Simulation summary

DFT-r2SCAN gives K4InO3 (P-1, no. 2) an EFG tensor eigenvalue V_zz for In of 1.32 ×10²¹ V/m², an EFG asymmetry parameter η at the In site of 0.95, a modulus of the indium nuclear quadrupole coupling e²Qq/h of 24.6 MHz and an In NQR frequency ν_NQR (highest line) of 3.78 MHz.
DFT-r2SCAN predicts that Co7Ni9 (Pm-3m, no. 221) has an intraband plasma frequency of 6.84 eV, an rms electron group velocity at E_F of 4.49 ×10⁵ m/s, a ρλ of 6.42 ×10⁻¹⁶ Ω m² and a transport spin polarization of 53 %.
DFT-r2SCAN predicts that Sr2YbCu2O4Cl2 (I4/mmm, no. 139) has an Yb-projected spin moment magnitude from a calculation with spin-orbit coupling of 0.53 Bohr magnetons and a net spin magnetic moment including spin–orbit interaction of 0.08 μB per formula unit.
DFT-r2SCAN predicts that AcMg2VN4 (Pmn21) has an EFG tensor eigenvalue V_zz for V of -2.75 ×10²¹ V/m², an EFG asymmetry parameter η at the V site of 0.52, a modulus of the vanadium nuclear quadrupole coupling e²Qq/h of 3.45 MHz and a V NQR frequency ν_NQR (highest line) of 0.719 MHz.
DFT-r2SCAN predicts that Cu3Au2Ga (Cmmm, no. 65) has a DOS at the Fermi level of 0.29 per eV per atom.
r2SCAN+rVV10 gives PbIn2PaCl8 (P2/m) a μ_Pa of 0.92 Bohr magnetons.
DFT-r2SCAN gives Na2AgF4 (P21/c, no. 14) an elastic stiffness C46 of 2.7 GPa.
r2SCAN+rVV10 gives NaAu2Sb2 (C2/m, no. 12) an EFG tensor eigenvalue V_zz for Na of -0.28 ×10²¹ V/m², an EFG asymmetry parameter η at the Na site of 0.45, a modulus of the sodium nuclear quadrupole coupling e²Qq/h of 0.700 MHz, a Na NQR frequency ν_NQR (highest line) of 0.361 MHz, an EFG tensor eigenvalue V_zz for Sb of 12.8 ×10²¹ V/m² and an EFG asymmetry parameter η at the Sb site of 0.52.